DFT results

rev-vdW-DF2 gives an adsorbed ruthenium cluster of 6 atoms on clean α-Al2O3(0001) (lowest form found, unreacted with the surface) (remark: the same calculation in r2SCAN+rVV10 missed its lab check; the flat form isn't level) an Eb/n relative to isolated adatoms (positive = attractive) of 2.62 eV, an E_detach (one atom to an isolated adatom) of 3.16 eV, an energy per atom above the bulk-metal reference of 2.50 eV, a cluster binding energy per atom with respect to atoms in vacuum (> 0 if bound) of 4.66 eV, a dissociation energy into adsorbed 4-atom and 2-atom clusters of 3.66 eV and a dissociation energy into adsorbed 3-atom and 3-atom clusters of 4.62 eV.
r2SCAN gives a H_i-P_Si pair in β-Si3N4 (charge 0, Cs symmetry, local vibrational mode: the 2nd highest of 3) (remark: may lie within the host's longitudinal optical band) a mode frequency (harmonic) of 1161 cm^-1 and a harmonic LVM frequency for ¹⁵N instead of ¹⁴N at one nitrogen located 1.00 Å from the defect hydrogen of 1144 cm^-1.
r2SCAN gives a Ga atom (bonded to 4 O at 1.83 to 1.87 Å) (the lower in coupling of 2 such) in amorphous oxide with a metal composition of In:Ga:Zn = 1:3:2 (defect-free, quenched sample 5) (remark: such values missed their lab check; a learned potential made the glass) a nuclear quadrupole coupling constant C_Q of ⁷¹Ga of 10.3 MHz and a quadrupolar asymmetry of 0.77.
HSE06-D3(BJ)//r2SCAN+rVV10 with a ωB97M-V cluster correction gives the etch step (*O)3Si(CH3) + HCl(g) → (*O)3SiCl + CH4(g) (HCl replacing CH3) on amorphous SiO2 slab with 4.1 Si-bound CH3 groups per nm² of surface (at the Si that starts bonded to O at 1.61, O at 1.64, O at 1.66 and C at 1.84 Å, whose 1.84 Å bond breaks, 1.45 nm² cell) (remark: not checked against measurements; one patch of a glass that a learned potential made; one site of one small amorphous model) a reactant adsorption energy (negative if bound) of -0.37 eV.
r2SCAN on r2SCAN+rVV10 geometries gives a freestanding (001)-oriented monoclinic ZrO2 (P21/c) thin film with a thickness of 4 cation layers (with 2 × (O replaced by 2 F) on each face per 27 Å² cell) (remark: not checked against measurements) a surface formation energy (mean of both faces, relative to the crystal and free HF and H2O at 0 K) of -1.1 J m-2, an energy above the monoclinic bulk (space group P21/c), with HF and H2O referenced to the free molecules at 0 K of -460.7 meV per cation, a reaction energy ΔEr of the pristine film with HF, releasing H2O, per O replaced by 2 F (negative if favourable) of -2.222 eV and an absolute difference in E_vac between the top and bottom surfaces of 0.01 eV.
harmonic transition-state theory on r2SCAN+rVV10//rev-vdW-DF2 gives the fragmentation of adsorbed SiI3CH2CHCH2 into CH2CHCH2 and SiI3 adspecies on Si-terminated NiSi2(111) (remark: the same calculation in rev-vdW-DF2 missed its lab check on barriers; only an estimate, as no saddle converged) a log10 k_fwd (s⁻¹) at 200 °C of 0.1, a log10 k_fwd (s⁻¹) at 300 °C of 2.7, a log10 k_fwd (s⁻¹) at 400 °C of 4.5, a common logarithm of the rate constant of the back reaction in s⁻¹ per site, at 300 °C and unit coverages of -3.7 and a base-10 logarithm of the reactive sticking coefficient at 300 °C of -5.1.
r2SCAN predicts that an O atom (bonded to 3 Ga at 1.83 to 2.03 Å) in amorphous oxide with a metal composition of In:Ga:Zn = 1:2:1 (defect-free, quenched sample 2) (remark: such values missed their lab check; a learned potential made the glass) has a ¹⁷O quadrupolar coupling constant C_Q of 5.22 MHz and a quadrupolar asymmetry of 0.78.
r2SCAN gives an In atom (bonded to 6 O at 2.12 to 2.32 Å) in amorphous oxide with a metal composition of In:Ga:Zn = 5:1:6 (defect-free, quenched sample 3) (remark: such values missed their lab check, which had only other elements; a learned potential made the glass) an indium-115 quadrupolar coupling C_Q of 183 MHz and a quadrupolar asymmetry of 0.61.